DFT results

Q: What does RPBE give for a threefold-coordinated As with a dangling bond (bonded to one Al, one Ga and one In) near the interface of Al₂O₃ on As-terminated (001) In₀.₅Ga₀.₅As (1.0 Å into the In0.5Ga0.5As from interface 2, the lower As-terminated (001) face of In0.5Ga0.5As against Al2O3, total charge 0, reaction: As-H + H2O → As-OH + H2) (remark: one path at one site in one model; an end point may not be fully relaxed; more than one step, with one saddle converged; the path dips below its start; not checked against measurements)?
A: The activation barrier in the forward direction is 0.84 eV.

Task: estimate the BEEF-vdW on rescaled rev-vdW-DF2 geometries result for the Pd(111) slab with a single W-for-Pd substitution at 4.5 Å depth (remark: the same calculation in rev-vdW-DF2 missed its lab check on pure metals).
Answer: formation energy of substitutional W on the Pd site (referenced to the elemental solids) -1.15 eV

Q: What does harmonic transition-state theory on optB88-vdW//rev-vdW-DF2 give for Ta(NH)Cl₄(a) + H(a) → Ta(NH)Cl₃(a) + HCl(a) on an ε-TaN(101̄1) slab terminated by N atoms (remark: the same calculation in rev-vdW-DF2 missed its lab check on barriers; a bond is so stretched that an adsorbate may be little more than its pieces; the barrier may be far too high, as the path may not begin at the reactant's lowest pose; only an estimate, as no saddle converged; a reactant or product has no intact minimum)?
A: The lg(k_f/s⁻¹) at 200 °C, site-normalised, unit coverages is -13.2, the lg(k_f/s⁻¹) at 300 °C, site-normalised, unit coverages is -8.6 and the lg(k_f/s⁻¹) at 400 °C, site-normalised, unit coverages is -5.4.

Q: What does r2SCAN give for Cu segregated at the Σ5 (310)[001] symmetric tilt grain boundary in fcc Ir (substituting for Ir 2.9 Å from the boundary plane, one solute atom per 0.94 nm²) (remark: this method missed its lab check)?
A: The segregation energy relative to a substitutional site in bulk Ir (negative = favorable segregation) is -0.09 eV.

Q: What does HSE06 give for Ga on a lattice site paired with In on a lattice site in diamond cubic Si in Fd3̄m (charge -1, spin 1/2, about C3v symmetry, nucleus: Ga with 3 Si at 2.36 to 2.37 Å and 1 In at 2.68 Å, part of the defect and with the most spin) (remark: the isotropic part lacks core polarization)?
A: The isotropic hyperfine parameter a(⁶⁹Ga) is 30.5 MHz and the dipolar hyperfine coupling T(⁶⁹Ga) (A∥ = A_iso + 2T) is 83.8 MHz.

Q: What does r²SCAN-D4//ωB97X-D3(BJ) give for gaseous (SiH2O)3 (name: cyclotrisiloxane) (remark: this method's mean absolute error is over its lab check's limit)?
A: The vertical ionization energy is 9.83 eV.

Q: What does B2GP-PLYP-D3(BJ)//ωB97X-D3(BJ) give for the gas-phase dissociative electron attachment e⁻ + NHSiMe3 → SiMe3⁻ + NH (parent molecule: trimethylsilylaminyl radical) (remark: not checked against measurements)?
A: The minimum energy thermochemically required for the reaction at 0 K is 3.09 eV.

Q: What does HSE06-D3(BJ)//r²SCAN+rVV10 give for the etch step (*Ge)(*GeH)(*Si)SiH + HF(g) + H2O(g) → (*Ge)(*GeH)(*Si)SiF + H2(g) + H2O(g) (HF replacing H, with H2O as the proton's relay) on Si₀.₅Ge₀.₅(100)-(2×1) with one H per dimer atom (at a site where one Si atom starts bonded to H at 1.49, Si at 2.36, Ge at 2.40, Ge at 2.45 Å, 1.22 nm² cell) (remark: not checked against measurements; one random arrangement of the alloy)?
A: The E_coads of both molecules before reaction (negative if bound) is -0.68 eV, the ΔE_r from isolated reactants to desorbed products is -0.86 eV, the energy change from the separated reactants to the products as adsorbed, desorption not included is -1.23 eV and the energy required to desorb both product molecules into the gas phase is 0.37 eV.

Task: estimate the PBE0-D3(BJ) result for the gas-phase reaction AlCl(NH2)2 → AlCl(NH2) + NH2 (remark: not checked against measurements).
Answer: bond-breaking enthalpy at 298 K 428.1 kJ/mol and ΔS of reaction at T = 298 K and p = 1 bar 164 J/(mol K)

Q: What does PBE0-D3(BJ)//ωB97X-D3(BJ) give for the gas-phase dissociative ionization e⁻ + Si(NsBu2) → Si⁺ + NsBu2 + 2 e⁻ (remark: not checked against measurements)?
A: The minimum energy thermochemically required for the reaction at 0 K is 11.95 eV.

Q: What does r²SCAN+rVV10 give for HfF₄ adsorbed on an amorphous SiO₂ surface carrying 4.1 F per nm² (coverage 0.69 per nm², intact) (remark: one small patch, and a learned potential made the glass; the surface is metastable, as it has a lower form)?
A: The energy cost of deforming the surface to its adsorbed geometry is 0.28 eV, the adsorbate deformation energy is 0.17 eV, the interaction energy between the deformed adsorbate and the deformed surface is -1.25 eV, the E_ads,nl (nonlocal dispersion part of the adsorption energy) is -0.39 eV, the change in vibrational zero-point energy (ZPE) due to adsorption is 0.04 eV and the highest harmonic vibrational frequency of the adsorbate is 668 cm^-1.

Q: What does PBEsol on r²SCAN geometries give for lithium on the ruthenium sublattice at the γ_us configuration for (101̄0) slip by 1/3[1̄21̄0] in Ru in P6₃/mmc (remark: not checked against measurements)?
A: The E_seg at the site nearest the fault plane, negative for binding is -0.428 eV and the segregation energy at the lowest-energy site near the fault (negative = bound) is -0.517 eV.

Q: What does r²SCAN on HSE06 geometries give for a Zn-on-In antisite defect in InGaZnO₄ in P2/m (Ga and Zn ordered in rows, charge 0, spin 1/2, on the In site with 6 O at a mean 2.19 Å, about C2h symmetry, nucleus: Zn with 4 O at 1.97 to 2.00 Å, 2.0 Å from the atom with the most spin, mean of 4 alike) (remark: the isotropic part lacks core polarization)?
A: The isotropic hyperfine coupling constant of ⁶⁷Zn is -10.2 MHz and the b(⁶⁷Zn) (hyperfine convention A∥ = a + 2b) is 2.12 MHz.

Q: What does r²SCAN+rVV10 give for a loss peak (mostly the O-H stretch of OH bonded to two Al; the lower in wavenumber of 2 such) in the infrared difference spectrum (after less before, reacting groups only, field normal to the surface, 20 cm-1 line width) of the step O-H* + Hf(OMe)4 → O-Hf(OMe)3* + MeOH on hydroxylated α-Al2O3(0001), with 15.3 bridging OH per nm² (1.4 nm² cell) (remark: such values missed their lab check in r2SCAN+rVV10; the product may have lower forms)?
A: The harmonic frequency is 3806 cm^-1.

Task: estimate the ωB97M-V//ωB97X-D3(BJ) result for gaseous Ir(CO)(PF3) (name: carbonyl(trifluorophosphine)iridium) (remark: not checked against measurements; includes a large, rough spin-orbit shift).
Answer: adiabatic ionisation potential (AIP) 8.18 eV

Task: estimate the transition-state theory on r²SCAN+rVV10 result for the reaction Ru(dmbd)(CO)3 → Ru(dmbd)(CO)2* + CO* (Ru(dmbd)(CO)3 = tricarbonyl(2,3-dimethylbutadiene)ruthenium) at a full inhibitor layer of pyridine (bound by pyridine → C5H4N* + ½ H2; 4.5 per nm²), less one molecule per cell, on pristine TiN(100) (1.78 nm² cell, gas at 10 Pa) (remark: not checked against measurements; its electronic state is in doubt; with estimated vibrations).
Answer: Arrhenius activation energy referenced to the adsorbed state at 250 °C 1.48 eV, log10 of the first-order pre-exponential factor for reaction of the adsorbed species in s⁻¹ at 250 °C 11.8, log10 k_fwd (k_fwd in s⁻¹, adsorbed reactant) at 250 °C -2.4 and log10 of the forward rate per site in s⁻¹ at 250 °C, ignoring the reverse reaction -13.0

Q: What does PBEsol ΔSCF on r²SCAN geometries give for a Hf atom (bonded to 6 O at 2.04 to 2.16 Å; 3.4 Å into the monoclinic HfO2(010) from the electrode's outer plane) in a stack of monoclinic HfO₂(010) slab contacted on both sides by TiN(001), with a surplus of 3.7 O atoms nm⁻² (remark: atoms' shifts narrowly missed their lab check; one small model of the interface; a final state screened by an electron from the metal, up to 1 eV under the poorly screened one; the shift's zero is unsure by a few tenths of an eV; the frozen core made Hf's shifts 21% too large in test molecules)?
A: The Hf 4f XPS chemical shift referenced to the average binding energy of sites 3 to 5.5 Å from the metal in monoclinic HfO₂(010) is 0.05 eV, the Hf 4f binding energy shift due to initial-state effects, relative to the line averaged over the region of monoclinic HfO₂(010) lying 3 to 5.5 Å from the metal is 0.14 eV and the final-state component of ΔE_B(Hf 4f) relative to the average over sites 3–5.5 Å from the metal in monoclinic HfO₂(010) is -0.09 eV.

Q: What does rev-vdW-DF2 give for an adatom of O on free-standing monolayer MoS2 (2H) under 2% biaxial compression (remark: not checked against measurements)?
A: The E_form (neutral, from O₂ gas) is -0.54 eV.

Q: What does harmonic transition-state theory on optB88-vdW//rev-vdW-DF2 give for *MoO₂Cl₂ + *SiCl₃ → *MoO₂Cl + *SiCl₄ on Si-terminated tetragonal-phase MoSi₂(112) (remark: the same calculation in rev-vdW-DF2 missed its lab check on barriers; further bonds break past the saddle)?
A: The lg(k_f/s⁻¹) at 200 °C, site-normalised, unit coverages is -4.9, the lg(k_f/s⁻¹) at 300 °C, site-normalised, unit coverages is -1.9 and the lg(k_f/s⁻¹) at 400 °C, site-normalised, unit coverages is 0.2.

Task: estimate the r²SCAN+rVV10 result for the reaction S(g) → S(surface) on S-adsorbed RuAl(110) (θ = 16.0 S/nm², initially adsorbate-free surface) (1.00 nm² cell) (remark: this method missed its lab check; a rebuilt layer, which a real surface needn't reach; r2SCAN+rVV10's magnetism here may be an artefact).
Answer: average reaction energy from zero to this coverage -4.51 eV

Task: estimate the B2GP-PLYP-D3(BJ)//ωB97X-D3(BJ) result for dissociative electron attachment to gas-phase WOS₂ yielding WOS⁻ + S (remark: not checked against measurements).
Answer: minimum energy thermochemically required for the reaction at 0 K 2.86 eV

Q: What does r2SCAN give for an extra Li atom in amorphous CaMgSi2O6 (charge +1, mean over cells' lowest sites) (remark: a learned potential made the glass)?
A: The net atomic charge of Li from Bader analysis is 0.91 e and the net spin moment is 0 μB.

Task: estimate the optB88-vdW//rev-vdW-DF2 result for the elementary step H₂* + Cl* ⟶ HCl* + H* on Cl-precovered Rh(111) at 7.0 Cl per nm² (1.01 nm² cell) (remark: the same calculation in rev-vdW-DF2 missed its lab check on clean surfaces' barriers).
Answer: activation barrier from reactants adsorbed at infinite separation 0.86 eV and reverse activation barrier from the separately adsorbed products 0.95 eV

Task: estimate the rev-vdW-DF2 result for dissociation of adsorbed SiHOC(CH₃)(CHC(CH₃)(O)) into acac* and SiH* on Mo(110) (acac: acetylacetonate).
Answer: d(O–Si) at the transition state for the bond being cleaved 2.21 Å, abs(ν_imag) at the TS, rigid slab 99 cm^-1, Bader charge on the adsorbate in the transition state (net) -1.74 e and ZPVE correction to the forward barrier height -0.01 eV